Computed values

With HSE06 ΔSCF on r²SCAN geometries, we obtain for the Sb-Al pair (SbGe–AlGe) in diamond-cubic germanium (Fd-3m) (at the measured lattice, charge 0, atom: Sb with 3 Ge at 2.61 Å and 1 Al at 2.63 Å, part of the defect) (remark: such values missed their lab check, which had only other elements; one k-point can split like atoms by about 0.3 eV) a core-level Sb 3d binding-energy shift (relative to Sb on Ge's site at charge +1) of -0.48 eV.